Calculated properties

Formula  Symmetry  System  Method  Remark  Result  measured
hydroxylated (-111)-oriented monoclinic ZrO2 surface with 4.5 × 10¹⁴ bridging OH/cm²  -  band of the O-H stretch of OH bonded to two Zr (4 modes per cell) at the reacting site before the step O-H* + MoO2Cl2 → O-MoO2Cl* + HCl, slab model with a cell area of 1.3 nm²  DFT (PBEsol)  not checked against measurements; rough, from few k-points  infrared intensity per cell, sum of the two in-plane polarizations 100 km/mol  -
amorphous Ta2O5 surface bearing 4.7 OH groups per nm²  -  reaction O-H* + Ru(EtCp)2 → O-Ru(EtCp)* + EtCpH (Ru(EtCp)2 = bis(ethylcyclopentadienyl)ruthenium), 1.27 nm² supercell, gas pressure 10 Pa  transition-state theory on ωB97M-V//r2SCAN+rVV10  r2SCAN+rVV10 missed its lab check on sticking probabilities; one patch of a glass that a learned potential made; the slab has a lower form  Arrhenius parameter Ea for the rate constant from the adsorbed state at 250 °C 1.70 eV; log10 of the forward rate constant from the adsorbed state (s⁻¹) at 250 °C -4.8; log10 kr (reverse reaction, kr in s⁻¹) at 250 °C 11.1; log10 of the reactive sticking probability at 250 °C -9.6  -
Al3Y  P63/mmc  interstitial Al, in an open site, not as a dumbbell, lowest such form found  PBEsol + dilute-defect thermodynamics  not checked against measurements  apparent defect formation energy at 300 °C, stoichiometric composition 3.29 eV; apparent activation energy of defect formation at 300 °C for a 0.2 at.% Al excess 2.89 eV; apparent activation energy of defect formation at 300 °C for a 0.2 at.% Y excess 3.91 eV  -
MoSi2  I4/mmm  (211) surface, outer planes as cut: Si/Si/Mo/Si at depths of 0.0/0.5/0.9/1.4 Å, axes: 3.2 × 3.2 × 7.9 Å  RPBE//rev-vdW-DF2  not checked against measurements  work function 4.92 eV  MoSi2 (I4/mmm): work function 4.73 eV
gas-phase ion-pair formation e⁻ + BMe2I → BMe2⁺ + I⁻ + e⁻  -  -  B2GP-PLYP-D3(BJ)//ωB97X-D3(BJ)  not checked against measurements  thermochemical threshold at 0 K 6.74 eV  -
a-SiO2 (4.1 F/nm²)  -  etch step (*O)SiF3 + HF(g) → *OH + SiF4(g) (HF breaking the last Si-O back bond; once the site has reacted with 1 HF), surface Si with pre-reaction bonds to F of 1.56, 1.57 and 1.57 Å and to O of 1.61 Å, of which the 1.61 Å one breaks, lateral cell area 1.45 nm²  transition-state theory on HSE06-D3(BJ)//r2SCAN+rVV10 with a ωB97M-V cluster correction  r2SCAN+rVV10 missed its lab check on barriers; one patch of a glass that a learned potential made; one site of one small amorphous model; the surface is metastable, as it has a lower form  log₁₀ of the barrier-crossing rate (s⁻¹ per free site) from the gas phase at 25 °C and 1 Torr -12.2; log₁₀ of the barrier-crossing rate (s⁻¹ per free site) from the gas phase at 250 °C and 1 Torr -5.9; log₁₀ of the barrier-crossing rate (s⁻¹ per free site) from the gas phase at 600 °C and 1 Torr -2.5; log10 k (k in s⁻¹, reaction from the adsorbed state, 25 °C) -6.3; log10 k (k in s⁻¹, reaction from the adsorbed state, 250 °C) 1.3  -
gaseous CH3NHCCH  -  -  PBE0-D3(BJ)  -  electric dipole moment 1.85 D; HOMO energy level -6.25 eV; calculated HOMO–LUMO separation 5.99 eV; zero-point vibrational energy 192.2 kJ mol⁻¹; standard absolute entropy, 298 K 296 J/(mol K)  -
hydroxylated α-Al2O3(0001), with 15.3 bridging OH per nm²  -  C atom (bonded to 3 H and C; one of 8 alike) of intact adsorbed Hf(OiPr)4, coverage 0.73 per nm²  PBEsol ΔSCF on r2SCAN+rVV10 geometries  not checked against measurements  core-level C 1s binding-energy shift (relative to C bonded to 3 H and C in gaseous Hf(OiPr)4) -0.87 eV  -
otherwise hydrogen-saturated 2×1 silicon (001) surface  -  band of the Si-H stretch of SiH bonded to Cl and two Si (one mode per cell) at the reacting site before the step Cl* + H* → HCl(g) (with one atom from each of two neighbouring top atoms that aren't dimerised (SiH-Cl and GeH-H); each site atom also has an outer H), slab model with a cell area of 2.4 nm²  DFT (PBEsol)  -  average bond length for the stretching mode 1.511 Å  -
reaction Ir(EtCp)(chd)* → Ir(cyclo[C(CHCH3)CHCHCHCH])(chd)* + H* on Ir(111) precovered with 7.4 O per nm²  -  1.61 nm² cell, chd: 1,3-cyclohexadiene  harmonic transition-state theory on optB88-vdW//rev-vdW-DF2  the same calculation in rev-vdW-DF2 missed its lab check on clean surfaces' barriers; includes a transfer of charge that depends on the cell, and is probably overstated; an adsorbed state may be short-lived; the barrier may be too high, as the path starts above the reactants' lowest state; may be too fast, as any rise to the separated fragments isn't counted  log10 k_fwd (s⁻¹) at 200 °C 0.8; log10 k_fwd (s⁻¹) at 300 °C 2.8; log10 k_fwd (s⁻¹) at 400 °C 4.2  -
amorphous gallium zinc oxide with an atomic Ga:Zn ratio of 1:1  -  O atom (neighbours Ga at 1.79 Å (which has 3 O), Zn at 1.94 Å (5 O), Zn at 1.97 Å (4 O); 2.89 Å from the defect) at an O vacancy (charge +1; the missing O was bonded to 3 Ga; nearest metals Ga at 1.6 Å, Ga at 1.9 Å, Ga at 2.7 Å, Zn at 3.2 Å and Zn at 3.2 Å)  DFT (r2SCAN)  not checked against measurements; a learned potential made the glass; this form is never the stable one in HSE06  ¹⁷O isotropic hfcc -20.9 MHz; principal value of A(¹⁷O) with the smallest magnitude -3.3 MHz; principal value of A(¹⁷O) with the second-largest magnitude -3.6 MHz; principal ¹⁷O hyperfine coupling constant of largest magnitude -55.9 MHz  -
CH3C(O)2CHC(CH3)O adsorbed on the Rh(111) surface  -  -  rev-vdW-DF2  -  net Bader charge of the adsorbate -1.06 e; work function change upon adsorption at one adsorbate per 1.01 nm² -0.52 eV; wavenumber of the stiffest harmonic adsorbate mode 3038 cm⁻¹  -
second transition state in the aqueous cleavage of the Si-N bond of SiF2-NH in the ring SiF2NH(SiH2NH)2 (a cluster model of silicon nitride) by water  -  3 further explicit waters, in pure water, associative path; at this point: H transfer  ωB97M-V/SMD//B3LYP-D4  -  Wiberg bond order (WBO) of the silicon–nitrogen bond to the leaving group 0.69; intrinsic atomic orbital (IAO) charge on the Si center 1.86 e; q_IAO(leaving N) -1.17 e  -
gas-phase reaction SiMe2(OMe)2 + NH3 → SiMe2(NH2)(OMe) + MeOH  -  -  transition-state theory on ωB97M(2)//PBE0-D3(BJ)  not checked against measurements; the barrier from the reactants' complex may be much higher  log10 of the pseudo-first-order rate coefficient (s⁻¹) at 200 °C under 100 Pa of the co-reactant -12.9; log10 of the pseudo-first-order rate coefficient (s⁻¹) at 300 °C under 100 Pa of the co-reactant -10.3; log10 of the pseudo-first-order rate coefficient (s⁻¹) at 400 °C under 100 Pa of the co-reactant -8.4  -
amorphous In-Ga-Zn oxide (In:Ga:Zn = 1:2:1)  -  Ga atom (neighbours O at 1.84, 1.86, 1.97 and 2.06 Å; H at 1.66 Å; nearest metal In at 3.20 Å; 1.66 Å from the defect) at an O vacancy holding one H (charge -1; as H on metal; the missing O was bonded to 1 In, 2 Ga and 1 Zn; nearest metals Ga at 1.8 Å, In at 2.0 Å, In at 2.2 Å, Zn at 2.5 Å and In at 3.2 Å)  DFT (r2SCAN)  such values missed their lab check; a learned potential made the glass; the structure isn't a minimum in HSE06; metals trap two of the electrons, and in HSE06 such forms are almost never as stable as charge +1; the sign means little, as η is near 1  quadrupole interaction constant C_Q of the ⁷¹Ga nucleus 19.3 MHz; electric field gradient asymmetry parameter 0.89  -
bare W(110)  -  reaction C5H13O2Si* + H2O → C5H14O2Si + OH* at a full inhibitor layer of trimethoxy(propyl)silane (bound by Si(nPr)(OMe)3 → SiC5H13O2* + CH2O* + ½ H2; 2.0 per nm²), 1.48 nm² cell  RPBE//r2SCAN+rVV10  r2SCAN+rVV10 missed its lab check on layers' densities and losses; the reference surface relaxed to a lower form  net reaction energy with reactants and products at infinite separation -1.03 eV  -
amorphous Si3N4 surface with 4.3 NH2 nm⁻² and 4.3 NH nm⁻²  -  reaction N-H* + HfCp2Me2 → N-Hf(C5H5)2Me* + CH4 (HfCp2Me2 = bis(cyclopentadienyl)dimethylhafnium) at a full inhibitor layer of acetic acid (bound by AcOH + NH2* → C2H3O2* + NH3; 4.3 per nm²), 1.16 nm² supercell, gas pressure 10 Pa  transition-state theory on rev-vdW-DF2//r2SCAN+rVV10  not checked against measurements; from a constrained structure, not a true saddle; its edge-sharing tetrahedra may be unusually reactive; one patch of a glass that a learned potential made; the slab has a lower form; with estimated vibrations  Arrhenius parameter Ea for the rate constant from the adsorbed state at 250 °C 1.91 eV; log10 of the forward rate constant from the adsorbed state (s⁻¹) at 250 °C -7.5; log10 kr (reverse reaction, kr in s⁻¹) at 250 °C 8.8; log10 of the reactive sticking probability at 250 °C -19.1  -
rutile SnO2  P42/mnm  N on O's site next to N on O's site, in its lowest form at each charge  hybrid DFT (HSE06)  the supercell may bias an open shell's anisotropy; not checked against measurements  E_f(strained) − E_f(unstrained) for q = +2 at EF = E_VBM, hydrostatic ΔV/V0 = -1.5% 113 meV; E_f(strained) − E_f(unstrained) for q = +2 at EF = E_VBM, hydrostatic ΔV/V0 = +1.5% -122 meV; strain-induced shift in formation energy under -2% in-plane biaxial strain on (001), q = +2, EF = E_VBM -6 meV; strain-induced shift in formation energy under +2% in-plane biaxial strain on (001), q = +2, EF = E_VBM -71 meV; change in defect formation energy at -1% strain under uniaxial stress along [100] for charge state +2, most favorable orientation, Fermi level at the VBM -44 meV; change in defect formation energy at +1% strain under uniaxial stress along [100] for charge state +2, most favorable orientation, Fermi level at the VBM -51 meV  -
clean InAs(110)  -  reaction Sb (adatom) + As (top layer) → Sb (top layer) + As (adatom) (an adatom's exchange into the top layer), 1.57 nm² cell  transition-state theory on RPBE//r2SCAN+rVV10  not checked against measurements; a lower path may exist  log10 of the rate constant in s⁻¹ at 400 °C 5.9; log10 of the rate constant in s⁻¹ at 550 °C 7.1; log10 of the rate constant in s⁻¹ at 700 °C 7.9  -
gaseous Ir(SiH3)  -  name: (silyl)iridium  ωB97M-V//ωB97X-D3(BJ)  not checked against measurements  vertical ionization energy 8.62 eV; IE_ad (rearranged cation structure) 7.09 eV; vertical EA 1.61 eV; adiabatic electron affinity 1.77 eV; anion vertical detachment energy 1.86 eV  -
bare Mo(110)  -  surface Mo atom (bonded to 10 Mo, and to 2 C of the adsorbate; 0.1 Å above the adsorbate-free surface's top heavy atom) beside reacted tricarbonyl(2,3-dimethylbutadiene)ruthenium (split into C8H10O2Ru (on Mo) and CO (on Mo)), coverage 0.89 per nm²  RPBE ΔSCF on r2SCAN+rVV10 geometries  its lab check passed, but had no case like this; other products may be lower  Mo 3d5/2 core-level binding energy (CLBE, Fermi-level reference, aligned to one measured peak) 227.65 eV; Mo 3d5/2 chemical shift referenced to the substrate's own Mo 3d5/2 line -0.24 eV  -
slab model of the monoclinic HfO2 (101) surface (P21/c, free-standing, 12 cation layers)  -  clean surface  r2SCAN+rVV10  not checked against measurements  tensile surface stress along the 5.18 Å in-plane lattice vector (compression negative) 1.42 N/m; surface stress component perpendicular to the 5.18 Å axis (positive in tension) -0.56 N/m; surface shear stress magnitude along the 5.18 Å cell vector 0.01 N/m  -
a 3-atom Ti cluster on Ti(0001)  -  lowest form found, unreacted with the surface  DFT (PBEsol)  the same calculation in r2SCAN+rVV10 missed its lab check; includes a change of the slab's own moment; the program warned about an electronic state; the slab's magnetism may be an artefact  dissociation energy for loss of one atom as an isolated adatom 0.93 eV  -
aqueous cleavage of the Si-O bond of SiF3-OGe(OH)3 (a cluster model of SiGe's oxide) by water (helped by H3PO4)  -  microsolvated by 3 extra waters, 1 mol/L etchant, associative route  ωB97M-V/C-PCM//B3LYP-D4  this method missed its lab check; in ωB97M-V/SMD it lies below a neighboring minimum, so is no barrier from that side  Gibbs free energy of TS5 (H transfer) relative to the separated reactants at 25 °C 45.5 kJ mol⁻¹; Gibbs energy of the sixth activated complex (Si-O cleavage) minus the summed Gibbs energies of the isolated reactants at 25 °C 32.7 kJ mol⁻¹  -